Computed values

According to DFT-r2SCAN, the (221) surface of FeRu3 (space group Pm-3m) has a surface energy per unit area of 2.64 J m-2.